Simulation summary

R8 Ge by PBE (remark: doubtful: it includes the strain energy of another functional's geometry) → energy relative to the lonsdaleite structure 128.8 meV/atom
Si (Ia-3) by revPBE (remark: doubtful: it includes the strain energy of another functional's geometry) → energy relative to the lonsdaleite structure 159.4 meV/atom